[HSE06+D3(BJ)] CoZnI3Br (P1): V/N = 34.5 Å³/atom
[HSE06] Na2NiO2 (R-3m), on the lattice of Ag2NiO2 (remark: doubtful: it relaxed to a cell whose proportions differ from the given one's by over 8%): calculated energy band gap = 0.00 eV
[r²SCAN] MgCdSSe (R3m): softest optical mode frequency at q = 0 (negative if unstable) = 57.63 cm⁻¹, average κL at 300 K = 9.646 W m⁻¹ K⁻¹, lattice thermal conductivity perpendicular to the c axis at 300 K = 10.73 W m⁻¹ K⁻¹, κph ∥ c at 300 K = 7.478 W m⁻¹ K⁻¹, κl,avg (300 K, no isotope scattering) = 9.997 W m⁻¹ K⁻¹
[HSE06] TiAgB (Cmcm), +2.4% biaxial strain in the (100) plane: electronic DOS in a window of about ±0.2 eV centered on the Fermi energy = 0.332 states/eV per atom, energy difference ΔE with respect to the unstrained lattice = 12.00 meV per atom, mean biaxial stress (tension positive) = 6.345 GPa